| crystal | system | functional | remark | result |
|---|---|---|---|---|
| beta-silicon nitride | Siᵢ center, charge +3, spin 1/2, about Cs symmetry, nucleus: N with 4 Si at 1.77 to 1.93 Å, 1.93 Å from the atom with the most spin, mean of 2 alike | PBEsol on HSE06 geometries | - | isotropic ¹⁴N hfcc 3.36 MHz; dipolar hyperfine coupling T of ¹⁴N (A∥ = A_iso + 2T) 1.30 MHz; ¹⁴N nuclear quadrupole coupling constant 0.70 MHz; local spin population from Voronoi analysis 0.025 electrons |
| isolated neutral Na–Ir diatomic system | state: lowest found, energy reference: free atoms | scalar-relativistic LDA | not checked against measurements; lacks spin-orbit coupling, which matters here | interaction energy at a separation of 1.5 Å 8.244 eV; interaction energy at a separation of 1.6 Å 5.147 eV; interaction energy at a separation of 1.8 Å 0.975 eV; interaction energy at a separation of 2 Å -1.010 eV; interaction energy at a separation of 2.2 Å -2.033 eV |